Calculated properties

PtNi3Si8 (space group R-3m) by DFT-PBEsol -> density of states within about 0.4 eV of the Fermi level 0.300 states/eV per atom
Mo3SnS8 (space group Imm2) by PBE+D3(BJ) -> density of states within about 0.4 eV of the Fermi level 0.219 states/eV per atom
ZrNb5CN5 (space group P3m1), under an applied pressure of 8 GPa by DFT-PBEsol -> density of states within about 0.4 eV of the Fermi level 0.400 states/eV per atom
Fe5CoNi2B8 (space group Pm) by WC -> density of states within about 0.4 eV of the Fermi level 0.621 states/eV per atom, spin polarisation near the Fermi level -48.29 %, largest spin moment on one atom 0.990 μB
ordered PtS0.5Se1.5 (space group Pm) by r2SCAN+rVV10 -> density of states within about 0.4 eV of the Fermi level 0.179 states/eV per atom
ZrNb2N3 (space group P-62m) by DFT-r2SCAN -> density of states within about 0.4 eV of the Fermi level 0.334 states/eV per atom
TaV4WC6 (space group P-6), (0001)-plane biaxial strain: +0.8% by r2SCAN+rVV10 -> density of states within about 0.4 eV of the Fermi level 0.838 states/eV per atom
ordered Nb0.5Ta0.5O2 (space group Pmn2_1) by DFT-PBEsol -> density of states within about 0.4 eV of the Fermi level 0.425 states/eV per atom
Sn4S3Se2Te3 (space group Pm) by DFT-r2SCAN -> density of states within about 0.4 eV of the Fermi level 0.226 states/eV per atom
TaTi2SnSe8 (space group P2/m), at 1 GPa by DFT-PBE (remark: doubtful) -> density of states within about 0.4 eV of the Fermi level 0.356 states/eV per atom
TaNb5C6 (space group R32), under an applied pressure of 3 GPa by BLYP -> density of states within about 0.4 eV of the Fermi level 0.772 states/eV per atom
CrMnPt2Cd2 (space group Pm) by DFT-PBE -> density of states within about 0.4 eV of the Fermi level 0.549 states/eV per atom, largest spin moment on one atom 3.968 μB
Ti3ReS7Te (space group P3m1) by DFT-PBEsol -> density of states within about 0.4 eV of the Fermi level 0.636 states/eV per atom, largest spin moment on one atom 0.004 μB
VMo7N8 (space group P3m1) by WC -> density of states within about 0.4 eV of the Fermi level 0.441 states/eV per atom
CaCdCo5Zn5 (space group P3m1) by DFT-r2SCAN -> density of states within about 0.4 eV of the Fermi level 0.696 states/eV per atom, spin polarisation near the Fermi level -52.83 %, largest spin moment on one atom 1.840 μB
In2Sc4N3Sb3 (space group P3m1) by r2SCAN+SOC -> density of states within about 0.4 eV of the Fermi level 0.404 states/eV per atom